Simulation summary

Within r²SCAN+U+rVV10, Mo3Zn2O8 (P63mc) is found to have a shear modulus G of 76 GPa and a Young's modulus E of 202 GPa.